A surface Ir atom (bonded to 9 Ir, and to O of the adsorbate; 1.2 Å below the adsorbate-free surface's top heavy atom) beside intact adsorbed EtCOOH on O-covered Ir(111) (0.25 ML, fcc sites, 2×2) (surface concentration Γ = 0.98 nm⁻²) was studied in PBEsol ΔSCF on r2SCAN+rVV10 geometries (remark: its lab check passed, but had no case like this; at best metastable, as a reacted form is lower), where its Ir 4f7/2 binding energy (referenced to the Fermi level, calibrated to one measured line) equals 60.56 eV and its Ir 4f7/2 binding energy shift relative to the substrate peak equals -0.25 eV.